Simulation summary

## unsupported 8-cation-layer (011) slab cleaved from ferroelectric o-Hf0.5Zr0.5O2 (Pca21), polar axis c, Hf and Zr in alternate planes, at -1.5% biaxial strain, with 1 × (OH⁻ added on the positive face and H⁺ added on the negative face) per 36 Å² cell
LDA on r2SCAN+rVV10 geometries results
remark: not checked against measurements; sensitive to the arrangement of H
vacuum level offset ΔE_vac (positive polar face minus negative polar face): 0.75 eV

## intact Si–Si bond close to the Si4O5N2/Si(001) interface, 0.1 Å into the amorphous Si4O5N2 from interface 2, total charge 0, reaction: Si-Si + HF → Si-F + H-Si
r2SCAN meta-GGA results
remark: one path at one site in one model; not checked against measurements
energy at the top of the minimum-energy path relative to the unreacted neutral site and isolated HF: 1.54 eV
final-state energy, EFS, with the bare neutral site and HF in the gas phase as the energy zero: 0.50 eV

## Ta(110) with a terrace Cl coverage of 4.9 nm⁻², etch step *TaCl4 + *Cl → TaCl5(g) (the Ta is an adatom, and takes Cl from the terrace), 1.23 nm² cell
RPBE//r2SCAN+rVV10 results
remark: not checked against measurements
ΔE_rxn including desorption of the products: 2.26 eV

## antipolar Pbca ZrO2 (100) slab in vacuum (6 cation layers), indexed on a 10.1 × 5.3 × 5.1 Å cell, bare
r2SCAN+rVV10 results
remark: this method missed its lab check
bulk-referenced out-of-plane strain between cation planes 1 and 2 (labeled from the surface, two-face average): -2.1 %
bulk-referenced out-of-plane strain between cation planes 2 and 3 (labeled from the surface, two-face average): 0.2 %
bulk-referenced out-of-plane strain between cation planes 3 and 4 (labeled from the surface, two-face average): -0.2 %

## a shorted capacitor of polar (Pca21) Hf0.5Zr0.5O2 (001) between W(110) electrodes, 8 cation planes thick, ordered alloy, bcc W strained to fit the film, abrupt single-domain model, polarization counted from cubic fluorite, with 1/2 H added for each outermost cation at its top interface, polarized away from the top interface
r2SCAN+rVV10 results
remark: not checked against measurements
electric field in the film perpendicular to the interfaces (positive in the polarisation direction): 0.4 MV/cm

## zinc-blende GeSi, germanium–silicon divacancy (v_Ge–v_Si), an ordered alloy, charge -3, spin 1/2, about C1 symmetry, nucleus: Ge with 3 Si at 2.43 to 2.45 Å, 3.3 Å from the atom with the most spin
HSE06 hybrid DFT results
remark: sensitive to the k-mesh; rough, as it's sensitive to the k-mesh; the isotropic part lacks core polarization
smallest-magnitude principal value of the ⁷³Ge hyperfine tensor: -42.4 MHz
germanium-73 hyperfine tensor eigenvalue with the middle absolute value: -43.2 MHz
largest-magnitude principal value of the ⁷³Ge hyperfine tensor: -46.8 MHz

## polar orthorhombic Hf0.5Zr0.5O2 with Te substituting for 3.12% of the cations, stress-free, one quasi-random Zr16Hf15TeO64 cell, uniform polarization reversal with the polar and spacer layers swapping roles
r2SCAN+rVV10 results
remark: another path to the same state is lower
V‡ per cation site: 36.18 Å³
calculated energy gap (at the transition state): 3.7 eV

## one Na atom on free-standing monolayer 1H-MoS2 with Nb in place of one Mo
r2SCAN+rVV10 results
remark: not checked against measurements
barrier to cross the sheet from its landing position: 9.28 eV

## transition state in the aqueous oxidation of the Ge-H bond of GeH(GeH3)2-H (a cluster model of germanium) by HO2⁻, no further explicit waters, etchant at 1 mol/L, one-step oxidation; at this point: Ge-O forms, H-O forms, Ge-H breaks and O-O breaks
B3LYP-D4/C-PCM results
Ge–H distance to the leaving group: 1.680 Å
modulus of the imaginary frequency ωi: 769 cm⁻¹
Ge···O distance for the bond being formed: 2.764 Å
angle of the bond being formed to the leaving-group bond: 17 °

## methylated amorphous SiO2 (a model of SiOCH), with 2.8 Si-CH3 and 1.4 OH per nm², reaction PH3 → PH2* + H* (with the H going to the surface's O, opening one of the surface's Si-O bonds), 1.45 nm² cell
r2SCAN+rVV10 results
remark: this method missed its lab check on barriers; a lower path may exist; one patch of a glass that a learned potential made; the slab may have a lower form
activation energy Ea referenced to the adsorbed state: 2.84 eV
apparent barrier (transition state vs. separated reactants): 2.43 eV

## a-In2O3, In atom (bonded to 5 O; 2.91 Å from the defect) at interstitial H (charge -1; as a hydroxyl; nearest metals In at 2.6 Å, In at 2.7 Å, In at 2.8 Å, In at 2.9 Å and In at 2.9 Å)
r2SCAN meta-GGA results
remark: such values missed their lab check, which had only other elements; a learned potential made the glass; it may ionize in a larger cell; metals trap two of the electrons, and in HSE06 such forms are almost never as stable as charge +1; includes a lasting rearrangement of the glass
QCC C_Q for In-115: 157 MHz
EFG asymmetry parameter η: 0.85

## rearranged bare monoclinic HfO2(001) after replacement of 11.4 O/nm² with 2 F each, removal of one surface atom as HfF4(g), 1.05 nm² cell
rev-vdW-DF2//r2SCAN+rVV10 results
remark: not checked against measurements; a rebuilt layer, which a real surface needn't reach; an upper bound
removal energy at the easiest site found, with any ligands taken from the surface: 5.37 eV

## HCOOH* → HCOO* + H* on Mo(110) already carrying 5.3 × 10¹⁴ Cl adatoms/cm², 1.12 nm² cell
harmonic transition-state theory on rev-vdW-DF2 results
remark: this method missed its lab check on clean surfaces' barriers; the layer rearranges into a higher form than its reference, and a lower one may exist; the barrier may be too high, as the path starts above the reactants' lowest state
200 °C forward rate constant, log10(k/s⁻¹): 9.5
300 °C forward rate constant, log10(k/s⁻¹): 10.3
400 °C forward rate constant, log10(k/s⁻¹): 10.9
log10(k_rev/s⁻¹) at 300 °C, per site at unit coverages: -1.7

## bcc Nb(110) / bcc W(110) junction, listed from the bottom up, strained by up to 2.1%, close-packed rows parallel
RPBE results
remark: the same calculation in r2SCAN missed its lab check; an idealized interface
work of adhesion of W on Nb: 5.33 J/m2

## the gas-phase reaction Ti(NMe2)3 → Ti(NMe2)2 + NMe2
a collision-limit estimate on CCSD(T)//PBE0-D3(BJ) results
remark: not checked against measurements
upper-limit estimate of log10(k∞ / s⁻¹) at T = 200 °C: -20.8
upper-limit estimate of log10(k∞ / s⁻¹) at T = 300 °C: -13.8
upper-limit estimate of log10(k∞ / s⁻¹) at T = 400 °C: -8.8

## near-interface oxygen vacancy in a-Al2O3/a-InGa3Zn2O8, 0.8 Å into the amorphous InGa3Zn2O8 from interface 2, at a site bonded to 1 Al + 2 Ga, Fermi level at the VBM of amorphous InGa3Zn2O8, against O2 molecules
HSE06 hybrid DFT results
remark: one site in one model; a lower structure may be missing; not checked against measurements
defect formation energy E_f for q = +2: -2.66 eV